Within DFT (r2SCAN), a Ga atom (bonded to 4 O at 1.81 to 1.89 Å) (the 3rd highest in coupling of 3 such) in low-density a-InGaZnO4 model with ρ = 5.24 g·cm⁻³ (quenched, defect-free, sample ID 1) (remark: such values missed their lab check; a learned potential made the glass) is found to have a ⁷¹Ga quadrupolar coupling constant C_Q of -15.3 MHz and a ηQ of 0.71.

Within harmonic transition-state theory on rev-vdW-DF2, cyclo[C(CC)CHCHCHCHCH]_ads → cyclo[C(CC)CCHCHCHCH]_ads + H_ads at the ruthenium (10-15) surface (remark: this method missed its lab check on barriers) is found to have a log₁₀ of the forward rate constant kf (s⁻¹) at 200 °C of 6.5, a log₁₀ of the forward rate constant kf (s⁻¹) at 300 °C of 7.6, a log₁₀ of the forward rate constant kf (s⁻¹) at 400 °C of 8.4 and a log10 of the backward rate constant in site⁻¹ s⁻¹ at 300 °C and unit coverages of 7.0.